Formula & System & Method & Remark & Result \\
\hline
thermal ALD recipe for NiSi$_{2}$ that doses nickel 2,4-pentanedionate (Ni(acac)2), Si$_{2}$Cl$_{6}$ and H$_{2}$ in that order onto the Si-terminated NiSi$_{2}$(111) substrate & doses: 10 Pa for 2 s then 100 Pa for 10 s then 100 Pa for 10 s, with 5 s purges, acac: acetylacetonate & a mean-field microkinetic model on RPBE//rev-vdW-DF2 (worse than guessing on published processes) & this model missed its lab check; the model has no sink for the precursor's carbon, so any that stays limits growth; some by-products' volatility is assumed; saturation is unsure, as dense layers rebuild the surface; no growth of NiSi2; that may be false, as this functional puts deposition too far uphill & net areal density of Ni atoms added per cycle at 100 °C 0.00 atoms/nm²; net areal density of Si atoms added per cycle at 100 °C 0.00 atoms/nm²; net areal density of Ni atoms added per cycle at 200 °C 0.00 atoms/nm²; net areal density of Si atoms added per cycle at 200 °C 0.00 atoms/nm²; net areal density of Ni atoms added per cycle at 300 °C 0.00 atoms/nm²; net areal density of Si atoms added per cycle at 300 °C 0.00 atoms/nm² \\
thermal ALD of NiSi on Ni/Si-terminated NiSi(111) using Ni(CH$_{2}$CHCH$_{2}$)$_{2}$, SiCl$_{4}$ and H$_{2}$ in sequence & doses: 10 Pa for 2 s then 100 Pa for 10 s then 100 Pa for 10 s, with 5 s purges & a mean-field microkinetic model on rev-vdW-DF2 (worse than guessing on published processes) & this model missed its lab check; growth from the precursor alone may be false; the model has no sink for the precursor's carbon, so any that stays limits growth; no growth of NiSi, with solid C favoured; that may be false, as this functional puts deposition too far uphill & net areal density of Ni atoms added per cycle at 100 °C 0.00 atoms/nm²; net areal density of Si atoms added per cycle at 100 °C 0.00 atoms/nm²; net areal density of Ni atoms added per cycle at 200 °C 0.00 atoms/nm²; net areal density of Si atoms added per cycle at 200 °C 0.00 atoms/nm² \\
Ni(CO)$_{4}$/purge/SiH$_{2}$Cl$_{2}$/purge thermal ALD cycle for Ni$_{2}$Si on δ-Ni$_{2}$Si(100) (Ni-terminated, axes ordered b < a < c) & doses: 10 Pa for 2 s then 100 Pa for 10 s, with 5 s purges & a mean-field microkinetic model on r2SCAN+rVV10//rev-vdW-DF2 (worse than guessing on published processes) & this model missed its lab check; growth from the precursor alone may be false; the model has no sink for the precursor's carbon, so any that stays limits growth; some by-products' volatility is assumed; unlimited, CVD-like growth from an endless supply of gas, off the film's composition, with solid C favoured & net areal density of Ni atoms added per cycle at 400 °C 160000 atoms/nm²; net areal density of Si atoms added per cycle at 400 °C 310000 atoms/nm² \\